DFT results

compound  space group  system  functional  remark  result
potassium oxopentachloromolybdate(V) (K₂MoOCl₅)  Pnma  -  r2SCAN+U+rVV10  without LO-TO splitting  highest phonon wavenumber at q = 0 (without LO–TO splitting) 1016 1/cm
CoZn₄O₅  P3m1  -  r2SCAN+U and PBEsol+U  -  ε_∞ 5.25; ε_ion 4.57; refractive index n 2.29; double refraction 0.018; below-bandgap Fresnel reflectance 0.154; electronic polarisability 16.6 Å³ per formula unit
In₄La₃Ge  I4/mcm  -  r2SCAN  -  ħΩ_p 2.2 eV; root-mean-square Fermi velocity 0.27 ×10⁶ m/s; ħω_ln 8.8 meV; root-mean-square phonon energy ħω_2 weighted by electron–phonon coupling 11 meV; λ⟨ω²⟩ 83 meV²; phonon energy at which the cumulative electron-phonon coupling λ(ω) reaches half its total 9.1 meV
NbMnBa₂O₆  C2/c  temp. 300 K  r2SCAN+U  -  lattice thermal conductivity along the a axis 6.1 W/m-K; b-direction phonon thermal conductivity k_ph 5.1 W/m-K; LTC along the c-axis 5.8 W/m-K
Bi₂ZnBa₂  Ibam  -  r2SCAN+rVV10  without LO-TO splitting  highest phonon wavenumber at q = 0 (without LO–TO splitting) 156 1/cm
pyrite-type rhodium disulfide  -  -  r2SCAN  -  Rh RMS displacement per axis at 0 K 0.036 Å; S RMS displacement per axis at 0 K 0.047 Å
Al₄NiZnO₈  R3m  temp. 300 K  r2SCAN+U  -  ω at 50% κ_ph accumulation 116 1/cm; ω at 90% κ_ph accumulation 419 1/cm
IrBiO₄  P2₁/c  -  r2SCAN  without LO-TO splitting  highest phonon wavenumber at q = 0 (without LO–TO splitting) 674 1/cm
Al₂Ga₂GeO₈  C2/m  temp. 300 K  r2SCAN  -  phononic part of the thermal conductivity 17 W/m-K; k_L (no isotope scattering) 17 W/m-K; lattice thermal conductivity κ_L for 100 nm grains 9.6 W/m-K; lattice thermal diffusivity 6.3 mm²/s; isochoric volumetric heat capacity 2.71 MJ/(m³ K); heat-capacity-weighted anharmonic linewidth (% of frequency) 1.3
Na3VO4·3H2O  R3  at 300 K  r2SCAN  -  intragrain lattice thermal conductivity along a for a grain size of 100 nm 1.5 W/m-K; lattice thermal conductivity along the b axis within a single 100 nm grain 1.5 W/m-K; c-axis κ_ph within one 100 nm crystallite 1.7 W/m-K
4H-tin disulfide  P6₃mc  -  r2SCAN and r2SCAN+rVV10  signs depend on the cell's orientation  r51 (electronic contribution) 0.92 pm/V; r33 (electronic contribution) 0.77 pm/V; r13 (electronic contribution) 0.63 pm/V
AlMnLa₃S₇  P6₃  temp. 600 K  r2SCAN  -  median phonon mean free path for heat conduction 27 nm; median v_g of heat-carrying phonons 2.5 km/s; median relaxation time of heat-carrying phonons 6.7 ps
calcium hafnate (CaHfO₃)  P4mm  -  r2SCAN  -  maximum polar-mode LO frequency ω_LO 778 1/cm
pyrite-type platinum diarsenide  -  temp. 600 K  r2SCAN  -  phononic part of the thermal conductivity 13 W/m-K; k_L (no isotope scattering) 13 W/m-K; lattice thermal conductivity κ_L for 100 nm grains 7.2 W/m-K; lattice thermal diffusivity 5.8 mm²/s; isochoric volumetric heat capacity 2.25 MJ/(m³ K); heat-capacity-weighted anharmonic linewidth (% of frequency) 0.53
Nb₂SrO₄  Pbcm  temp. 300 K  r2SCAN  -  3rd-order/2nd-order force ratio in percent for thermal displacements with classical statistics 11; percent of heat-carrying phonon scattering due to four-phonon processes 3; coherences' conductivity κ_C as a percentage of total lattice thermal conductivity 1
VSe₂O₆  P2₁/c  -  r2SCAN+U  -  max. phonon frequency 853 1/cm; average phonon wavenumber 384 1/cm; first-moment Debye temperature 737 K; largest phonon DOS gap 80 1/cm; zero-point energy 71.5 meV atom⁻¹; c_v at 298 K 0.541 J/(g K)